First-principles data

With vdW-DF3-opt1, we obtain for W2MoRu [Fm-3m, cubic] (constrained to the Nb2MoRu lattice) a calculated band-gap energy of 0.00 eV.

With HISS, we obtain for Co3Si [P6_3/mmc, hexagonal] (uniaxial [0001] strain of -1.2%) a wavenumber of the lowest-lying optical phonon at the Brillouin zone centre (negative if imaginary) of -66.19 cm-1.

Calculations on tetragonal SiS2 [I-42d, tetragonal] with DFT (PBEsol) yield a calculated smallest valence-to-conduction band gap at the same k-point of 2.998 eV.

Calculations on CaGeO3 perovskite [Pnma, orthorhombic] (uniaxial [001] strain of +0.5%) with SevenNet-l3i5 (machine-learned potential) yield a strain energy of 0.190 meV/atom and a σ (uniaxial, tension positive) of 1.132 GPa.

With HSE06 hybrid DFT, we obtain for ordered SrZn2Al0.5Ga0.5Ge [Amm2, orthorhombic] a calculated band-gap energy of 0.00 eV.

Calculations on Zr2InN [R-3m] with HSE12s yield an electronic density of states near the Fermi level (within about 0.2 eV) of 0.391 states/eV per atom and a mean Fermi speed of 4.460 10⁵ m/s.

With DFT (PBEsol), we obtain for AgGaSe2O8 [C2/m] (-2% biaxial strain in the (001) plane) (remark: doubtful) a low-frequency dielectric constant of 10.2.

Calculations on CaHfN2 [P4/nmm] with DFT (PBEsol) yield a volume of 15.5 Å³/atom.

Calculations on CaPtPb2O6 [Cmmm, orthorhombic] (P = 7.5 GPa) with r2SCAN meta-GGA yield an electronic density of states near the Fermi level (within about 0.2 eV) of 0.120 states/eV per atom.

With r2SCAN meta-GGA, we obtain for B3N2As [P3m1, trigonal] (P = 8 GPa) a volume of 8.0 Å³/atom.

With HSE06 hybrid DFT, we obtain for Ag2CdSiSSe3 [Cm, monoclinic] ((001)-plane biaxial strain: +1%) (remark: without LO-TO splitting) a top zone-centre optical mode of 476 cm-1.

With DFT-LDA, we obtain for Sn7C [Pm] (+5.4% shear strain between [001] and [010]) a calculated band-gap energy of 0.00 eV.